monoclinic (P21/c) Hf0.5Zr0.5O2 with Gd on 6.25% of the cation sites and compensating vacancies on 1.56% of the O sites, clamped to the polar phase's (001) plane at -3% biaxial strain, in its own lowest orientation, one quasi-random Hf15Zr15Gd2O63 cell; r²SCAN+rVV10; average effective coordination number of Gd: 6.7; mean Gd bond length: 2.263 Å; average effective coordination number of Hf: 6.5; mean Hf bond length: 2.096 Å; average effective coordination number of Zr: 6.5; mean Zr bond length: 2.110 Å
Gd-doped monoclinic HfO$_{2}$ (P21/c) with Gd on 6.25% of cation sites and charge-compensating vacancies on 1.56% of O sites, on a (111) polar-phase template at +1% epitaxial strain, in its own energetically favored orientation, one Hf$_{30}$Gd$_{2}$O$_{63}$ quasirandom configuration; r²SCAN+rVV10 (remark: the monoclinic phase is strongly distorted); average effective coordination number of Gd: 6.6; mean Gd bond length: 2.322 Å; average effective coordination number of Hf: 6.1; mean Hf bond length: 2.113 Å; average effective coordination number of O: 3.1; mean O bond length: 2.123 Å
Pca2₁ ZrO$_{2}$ with 6.25% Gd on cation sites, compensated by vacancies on 1.56% of O sites, (111) film, in-plane biaxial strain +1%, a single quasi-random Zr$_{30}$Gd$_{2}$O$_{63}$ configuration; r²SCAN+rVV10; average effective coordination number of Gd: 6.9; mean Gd bond length: 2.331 Å; average effective coordination number of Zr: 6.6; mean Zr bond length: 2.149 Å; average effective coordination number of O: 3.3; mean O bond length: 2.155 Å